Simulation summary

compound  symmetry  system  functional  remark  result
Pb2SO4F2 (001) surface  C2/c, no. 15  16.4 Å thick layer  LDA  -  calculated bandgap energy 3.55 eV
CaPd6In6  C2/m, no. 12  Vac_{In}[0] (14-fold site), 26-atom supercell, elemental reference states  rev-vdW-DF2  doubtful: it includes the strain energy of another functional's geometry  ΔEf 1.66 eV